Simulation summary

compound  space group  method  result
monoclinic C₂H₆Br₂SSe  P2₁/c, no. 14  r2SCAN+rVV10  bulk elastic modulus 12 GPa
Au2S  Cmcm  r2SCAN with spin–orbit coupling  SOC-induced valence-band spin splitting 0.00 meV; α (VB spin splitting) 0.00 eV Å; conduction-band spin splitting 0.00 meV; k-linear conduction-band spin-splitting coefficient 0.00 eV Å
MgGaAlTe2Se2  C2  r2SCAN+rVV10  energy above the convex hull 45 meV atom⁻¹; crystal binding energy relative to isolated atoms 3.53 eV/atom; density 4.44 g/cm3; SOC-corrected formation energy -0.814 eV/atom
tetragonal Ir₅TiY₄  P4/mmm, no. 123  r²SCAN  reflectance at a wavelength of 450 nm 41 %; reflectance at a wavelength of 550 nm 48 %; reflectance at a wavelength of 633 nm 56 %; reflectance at a wavelength of 650 nm 57 %
tetragonal ordered GaI₀.₈Br₀.₂  I4, no. 79  r2SCAN+rVV10  valence-band separation E_v1 − E_v2 0.50 eV
monoclinic RhLa₂SrO₆  P2₁/c, no. 14  r2SCAN shifted to the HSE06 gap  calculated offset of the absorption onset above the band gap 0.17 eV; E_onset (direct absorption, α = 10/μm) 1.93 eV; α_direct at λ = 589 nm 23 per μm; photovoltaic efficiency limit of a 0.5 μm film from direct optical transitions 13.8 %
orthorhombic Tl₃AtBr₂  Immm, no. 71  r2SCAN+rVV10  mean atomic volume 38.6 Å3/atom
Sr2Ru5B4  Fmmm  r²SCAN  absolute value of eQV_zz/h at the boron nucleus 0.861 MHz; maximum boron nuclear quadrupole resonance (NQR) frequency 0.438 MHz
orthorhombic Ga₉Pt₂Sr₃  Immm, no. 71  r²SCAN  imaginary part of the dielectric constant due to interband transitions at 0.5 eV 58; imaginary part of the dielectric constant due to interband transitions at 0.75 eV 53; imaginary part of the dielectric constant due to interband transitions at 1 eV 45; imaginary part of the dielectric constant due to interband transitions at 1.25 eV 32; imaginary part of the dielectric constant due to interband transitions at 1.5 eV 26; imaginary part of the dielectric constant due to interband transitions at 2 eV 20
monoclinic AuPdBa₂  P2₁/m, no. 11  r²SCAN  formation energy -0.69 eV/atom
orthorhombic InZnNbTi  Pmmm, no. 47  r²SCAN  resistivity–mean free path product along the worst axis 20.1 ×10⁻¹⁶ Ω m²
tetragonal Sn₄CuFe  I4/mcm, no. 140  r²SCAN  mean Bader charge on iron atoms -0.05 e; mean Bader charge on copper atoms -0.11 e; mean Bader charge on tin atoms 0.04 e